| formula | symmetry | system | theory | remark | result |
|---|---|---|---|---|---|
| Ca7Bi3O2 | I4/mmm | +0.8% biaxial strain in the (001) plane | DFT-LDA | - | electronic DOS in a window of about ±0.4 eV centered on the Fermi energy 0.474 states/eV per atom |
| Pd₃Ni₃Ag₂AuSn₆ | R3, No. 146 | -2% biaxial strain in the (10-10) plane | DFT (r2SCAN) | - | electronic DOS in a window of about ±0.4 eV centered on the Fermi energy 0.332 states/eV per atom; E_strain 8.632 meV/atom; direction-averaged in-plane stress σip (positive for tension) -4.179 GPa |
| Ti₄CoAu₈Al₃ | P4/mmm, No. 123 | at 8 GPa | r2SCAN+rVV10 | - | electronic DOS in a window of about ±0.4 eV centered on the Fermi energy 0.573 states/eV per atom; electron spin polarization in an energy window around EF -1.82 %; highest spin moment of any atom 1.991 Bohr magnetons |
| Al2IrCrO8 | Cmmm | on the lattice of Sc2IrCrO8 | DFT (PBEsol) | - | electronic DOS in a window of about ±0.4 eV centered on the Fermi energy 0.490 states/eV per atom; electron spin polarization in an energy window around EF 19.33 %; highest spin moment of any atom 1.767 Bohr magnetons |
| Cu₂MoSe₄ | Ama2, No. 40 | - | DFT-LDA | - | electronic DOS in a window of about ±0.4 eV centered on the Fermi energy 0.525 states/eV per atom |
| URh₂Ge₂ | I4/mmm, No. 139 | - | DFT (r2SCAN) | - | electronic DOS in a window of about ±0.4 eV centered on the Fermi energy 0.768 states/eV per atom; electron spin polarization in an energy window around EF 25.92 %; highest spin moment of any atom 2.482 Bohr magnetons |
| VAu3 | Pm-3m | spins parallel | DFT-LDA | - | electronic DOS in a window of about ±0.4 eV centered on the Fermi energy 1.075 states/eV per atom; electron spin polarization in an energy window around EF 49.47 %; highest spin moment of any atom 2.450 Bohr magnetons |
| AuSbAs | P2₁3, No. 198 | at 2 GPa | PBEsol+SOC | - | electronic DOS in a window of about ±0.4 eV centered on the Fermi energy 0.392 states/eV per atom |
| V4Pd4AgAu3 | C2 | - | DFT (PBEsol) | doubtful | electronic DOS in a window of about ±0.4 eV centered on the Fermi energy 0.797 states/eV per atom; highest spin moment of any atom 0.753 Bohr magnetons |
| Sr₂Co₂In | Immm, No. 71 | spins alternating (001) planes | hybrid DFT (HSE06) | doubtful: the cell isn't fully relaxed | electronic DOS in a window of about ±0.4 eV centered on the Fermi energy 0.536 states/eV per atom; highest spin moment of any atom 2.029 Bohr magnetons; E − E(FM start) 233.3 meV per Co atom |
| V₈Ga₄BC₃ | R3m, No. 160 | - | revTPSS | - | electronic DOS in a window of about ±0.4 eV centered on the Fermi energy 0.517 states/eV per atom |
| Hf₂CoNiSi₂Ge₂ | P1, No. 1 | P1 order with 50% unlike pairs | optPBE-vdW | - | electronic DOS in a window of about ±0.4 eV centered on the Fermi energy 0.384 states/eV per atom |
| In₅C₃As | P6₃mc, No. 186 | - | DFT (r2SCAN) | - | electronic DOS in a window of about ±0.4 eV centered on the Fermi energy 0.111 states/eV per atom |
| Ta₄IrPt₃Al₄ | Amm2, No. 38 | at 10 GPa | DFT (r2SCAN) | - | electronic DOS in a window of about ±0.4 eV centered on the Fermi energy 0.514 states/eV per atom |
| Sn₆S₅ | C2/m, No. 12 | - | DFT (r2SCAN) | - | electronic DOS in a window of about ±0.4 eV centered on the Fermi energy 0.264 states/eV per atom |
| CdCu₃O₄ | Pm3̄n, No. 223 | - | DFT (PBEsol) | - | electronic DOS in a window of about ±0.4 eV centered on the Fermi energy 0.411 states/eV per atom |
| Mo₂IrNiSi₂ | F4̄3m, No. 216 | - | vdW-DF | - | electronic DOS in a window of about ±0.4 eV centered on the Fermi energy 0.973 states/eV per atom |
| Y₃Co₄As₄ | Immm, No. 71 | - | optB86b-vdW | - | electronic DOS in a window of about ±0.4 eV centered on the Fermi energy 0.742 states/eV per atom |
| Ti8C2N3 | C2/m | - | v2-sregTM | - | electronic DOS in a window of about ±0.4 eV centered on the Fermi energy 0.519 states/eV per atom |
| alpha-CV₂ | - | at 10 GPa | DFT (r2SCAN) | - | electronic DOS in a window of about ±0.4 eV centered on the Fermi energy 0.555 states/eV per atom |
| AuBiCo₆In₄ | P3m1, No. 156 | - | DFT (r2SCAN) | - | electronic DOS in a window of about ±0.4 eV centered on the Fermi energy 0.691 states/eV per atom; electron spin polarization in an energy window around EF -47.54 %; highest spin moment of any atom 2.176 Bohr magnetons |
| Hf4TiSe5Te5 | P3m1 | - | r2SCAN-L | - | electronic DOS in a window of about ±0.4 eV centered on the Fermi energy 0.284 states/eV per atom |
| FePt₃Ni₁₂ | P4/mmm, No. 123 | on the lattice of FeCo3Ni12 | DFT (r2SCAN) | - | electronic DOS in a window of about ±0.4 eV centered on the Fermi energy 0.959 states/eV per atom; electron spin polarization in an energy window around EF -63.48 %; highest spin moment of any atom 2.999 Bohr magnetons |
| WSn₃Se₈ | P3m1, No. 156 | - | rev-vdW-DF2 | doubtful: the average over energy may be far from the value at the Fermi level itself, and can even change the other way | electronic DOS in a window of about ±0.4 eV centered on the Fermi energy 0.274 states/eV per atom |
| Cr₂BiTe₆ | P3̄1m, No. 162 | spins ferromagnetic | HLE17 | - | electronic DOS in a window of about ±0.4 eV centered on the Fermi energy 0.590 states/eV per atom; electron spin polarization in an energy window around EF 7.07 %; highest spin moment of any atom 3.542 Bohr magnetons |
| Ni₃Sn₂Bi | Cmcm, No. 63 | - | SCAN | - | electronic DOS in a window of about ±0.4 eV centered on the Fermi energy 0.485 states/eV per atom |
| LaYPt₄Ni₆ | Immm, No. 71 | spins ferromagnetic | hybrid DFT (HSE06) | - | electronic DOS in a window of about ±0.4 eV centered on the Fermi energy 0.315 states/eV per atom; electron spin polarization in an energy window around EF -23.35 %; highest spin moment of any atom 0.964 Bohr magnetons |
| Ni3Ti-type TiPt₃ | - | +2.25% shear strain between [0001] and [11-20] | vdW-DF2 | - | electronic DOS in a window of about ±0.4 eV centered on the Fermi energy 0.618 states/eV per atom |
| Fe₂Pt₃Al | Cmmm, No. 65 | spins alternating (100) planes | DFT (r2SCAN) | - | electronic DOS in a window of about ±0.4 eV centered on the Fermi energy 0.694 states/eV per atom; highest spin moment of any atom 3.217 Bohr magnetons |
| LaCoSn₄ | Cmcm, No. 63 | - | DFT (PBEsol) | - | electronic DOS in a window of about ±0.4 eV centered on the Fermi energy 0.600 states/eV per atom |
| WVSTe₃ | P3m1, No. 156 | - | SCAN | - | electronic DOS in a window of about ±0.4 eV centered on the Fermi energy 0.222 states/eV per atom; electron spin polarization in an energy window around EF 14.87 %; highest spin moment of any atom 1.184 Bohr magnetons |
| Pd₆AlSb | P4/mmm, No. 123 | - | r2SCAN+SOC | - | electronic DOS in a window of about ±0.4 eV centered on the Fermi energy 0.420 states/eV per atom |